free-standing SnO2 in the rutile structure (P42/mnm, (110) slab, thickness = 6 cation layers), 1 Ge_Sn in a bare 2×1 cell of 43 Å², dopants in the innermost layers / one-shot HSE06 on r²SCAN+rVV10 orbitals and geometries (remark: not checked against measurements) / solution energy (taking up rutile GeO2 and giving off rutile SnO2) 0.611 eV per Ge